Formula  Symmetry  Theory  Energy of mixing ΔE_mix (reference states: YAgSe₂ and YAgTe₂, both in space group P3̄m1) [meV atom⁻¹]
Y2Ag2Te3Se  P-3m1  DFT-PBEsol  12.12